When vacant O site near the boundary between non-crystalline SiO2 and non-crystalline InGaZnO4 (model 2) (a-InGaZnO4 side of interface 2, d = 3.4 Å) is calculated with TASK (remark: one site in one model; includes a wider rearrangement of the stack; a lower structure may be missing; the same calculation in HSE06 missed its lab check), the E_t − E_v (+2/0), a-InGaZnO4 is 1.36 eV.
When complex of one oxygen vacancy and 2 hydrogen atoms near the a-Al2O3/a-InGaZnO4 interface (a-Al2O3 side of interface 2, d = 0.4 Å) is calculated with HISS (remark: one site in one model; the passivant doesn't stay bonded at the defect; includes a wider rearrangement of the stack; an unsure charge correction; the same calculation in HSE06 missed its lab check), the E_t − E_v (+4/+2), a-InGaZnO4 is 3.39 eV.
When substitutional tungsten (W_Ga) near the interface in an amorphous HfO2-on-InGaZnO4 stack, both layers amorphous (a-InGaZnO4 side of interface 1, d = 2.8 Å) is calculated with HISS (remark: one site in one model; a metastable level in HSE06; the glass itself may hold the carrier; the same calculation in HSE06 missed its lab check), the E_t − E_v (+3/+2), a-InGaZnO4 is 3.47 eV and the E_t − E_v (+2/+1), a-InGaZnO4 is 3.04 eV.